compound & symmetry & case & functional & remark & result \\
\hline
TlAuS$_2$ & P42$_1$2, no. 90 & temperature: 300 & Boltzmann equation in PET-MAD, on a structure that the potential relaxed and DFT didn't & - & isotropic average of the lattice thermal conductivity κ$_l$ at room temperature from MLP-based BTE calculations 2.26 W/m·K; highest principal lattice thermal conductivity at room temperature from the Peierls–Boltzmann equation with a machine-learned force field 6.09 W/m·K; smallest eigenvalue of κ$_{lat}$ (ML potential, phonon BTE, T = 300 K) 0.35 W/m·K; max-to-min anisotropy ratio of the phonon thermal conductivity at room temperature from BTE calculations with a machine-learned force field 17.25; mean phonon thermal conductivity κ$_{ph}$ at room temperature for isotopically pure material (Boltzmann transport, machine-learned force field) 2.29 W/m·K; phonon ⟨Γ/ω⟩ at room temperature (MLIP, BTE) 5.09 % \\
NaReN$_2$ & P$\bar{6}$m2, no. 187 & temperature: 300 & Boltzmann equation in PET-MAD, on a structure that the potential relaxed and DFT didn't & - & isotropic average of the lattice thermal conductivity κ$_l$ at room temperature from MLP-based BTE calculations 75.85 W/m·K; highest principal lattice thermal conductivity at room temperature from the Peierls–Boltzmann equation with a machine-learned force field 107.38 W/m·K; smallest eigenvalue of κ$_{lat}$ (ML potential, phonon BTE, T = 300 K) 12.81 W/m·K; max-to-min anisotropy ratio of the phonon thermal conductivity at room temperature from BTE calculations with a machine-learned force field 8.38; mean phonon thermal conductivity κ$_{ph}$ at room temperature for isotopically pure material (Boltzmann transport, machine-learned force field) 78.01 W/m·K; phonon ⟨Γ/ω⟩ at room temperature (MLIP, BTE) 0.50 % \\
HfAl4C4 & P-3m1 & temperature: 300 & Boltzmann equation in PET-MAD, on a structure that the potential relaxed and DFT didn't & without scattering by electrons & isotropic average of the lattice thermal conductivity κ$_l$ at room temperature from MLP-based BTE calculations 24.20 W/m·K; highest principal lattice thermal conductivity at room temperature from the Peierls–Boltzmann equation with a machine-learned force field 32.55 W/m·K; smallest eigenvalue of κ$_{lat}$ (ML potential, phonon BTE, T = 300 K) 7.49 W/m·K; max-to-min anisotropy ratio of the phonon thermal conductivity at room temperature from BTE calculations with a machine-learned force field 4.34; mean phonon thermal conductivity κ$_{ph}$ at room temperature for isotopically pure material (Boltzmann transport, machine-learned force field) 24.38 W/m·K; lattice thermal conductivity κ$_a$ at room temperature (Boltzmann transport, ML potential) 32.55 W/m·K \\